Simulation summary

the elementary step CH₃NC(CH₃)NC* + * → CH₂NC(CH₃)NC* + H* on Ru(101̄5) was studied in RPBE//rev-vdW-DF2 (remark: not checked against measurements), where its reaction energy with each species adsorbed separately equals -0.14 eV. Within rev-vdW-DF2, the elementary step MoBr₄* + * → MoBr₃* + Br* on Mo(321) (remark: this method puts whole depositions too far uphill) is found to have a reaction energy with each species adsorbed separately of -0.30 eV.